We ran rev-vdW-DF2//r²SCAN+rVV10 on the reaction [C6H6N]* + Hf(NO3)4 → NO3* + [C6H6N]Hf(NO3)3 at a full inhibitor layer of aniline (bound by aniline + OH* → C6H6N* + H2O; 4.2 per nm²), less one molecule per cell, on a-HfO2 slab with 6.7 surface OH per nm² (slab cell with a surface area of 1.19 nm²) (remark: not checked against measurements; one patch of a glass that a learned potential made) and found that its overall reaction energy, separated reactants to separated products is 0.19 eV.